DFT results

- CsBr, (10-10) film, about 13 Å thick, with Rb for the outermost Cs: LDA electron affinity χ 1.2 eV
- Cu2HgSnS4 (space group I-42m), Ga substituting for Sn, 1 in 4: HSE06 (remark: doubtful: it includes the strain energy of another functional's geometry) substitutional energy -0.2 eV
- HfSeH2 (space group R-3m), sheet, 3 layers: rev-vdW-DF2 calculated min. direct gap 1.081 eV
- Ni2PdCa (space group R-3m, no. 166), neutral Pd vacancy (VPd) (6-fold site), 36-atom cell, μi = μi(pure element): r2SCAN E_f 2.3 eV
- Sn5CdTe2S4 (space group C2/m, no. 12): SevenNet-l3i5 (machine-learned potential) V/N 27 Å3/atom
- VW5N6 (space group P-6m2), neutral W vacancy (site 3 of 3), 48-atom cell: r2SCAN mean radial displacement of the defect's first coordination shell (positive outward) 0.042 Å, maximum atomic displacement in the host lattice 0.145 Å
- Pt3Te8 (space group R-3, no. 148), (0001) face, d_slab = 10.8 Å: PBEsol work function Φ 4.6 eV
- AlCuTe2 (space group P3m1, no. 156): rev-vdW-DF2 calculated band-gap energy 0.0 eV; vs observed: AlCuTe2 (chalcopyrite, I-42d): band gap = 2.06 eV (300 K)
- Ga2MoTa3C2 (space group P3m1, no. 156), Pb at the Ga position (PbGa) (next to 6 Ga and 6 Ta), 1/8 substitution: r2SCAN density of electronic states g(E) within roughly 0.4 eV on either side of the Fermi level 0.410 states/eV per atom
- IrBa (space group R-3m, no. 166), (11-20) face, d_slab = 8.7 Å: r2SCAN density of electronic states g(E) within roughly 0.2 eV on either side of the Fermi level 0.682 states/eV per atom, electron spin polarization in an energy window around EF 37.10 %, largest local spin magnetic moment μ_spin 0.400 μ_B
- ThLa2CaN4 (space group I4/mmm, no. 139), (100) face, d_slab = 12.8 Å: HSEsol electron affinity χ 1.7 eV
- Sn3Sc5 (space group P63/mcm, no. 193), Ge at the Sn position (GeSn), doped with 16.7% germanium: r2SCAN unit-cell parameter a 8.345 Å, lattice parameter c 6.067 Å, average nearest-neighbor distance at the 11-coordinate dopant site 3.079 Å, lattice volume change on a per-atom basis -2.303 %
- LuCo2Ge2 (space group I4/mmm), (100) surface, 5.8 Å film: PBEsol work function Φ 4.3 eV
- SnZn6Ag6 (space group C2/m, no. 12), neutral Ag vacancy (VAg) (site 3 of 3), 26-site supercell: HISS density of electronic states g(E) within roughly 0.4 eV on either side of the Fermi level 0.219 states/eV per atom
- Rh5Mo3 (space group Amm2, no. 38), W at the Mo position (WMo) (site 3 of 3), 1/12 substitution: vdW-DF2 density of electronic states g(E) within roughly 0.4 eV on either side of the Fermi level 0.818 states/eV per atom
- PdBaO3 (space group P63mc, no. 186): r2SCAN V/N 15 Å3/atom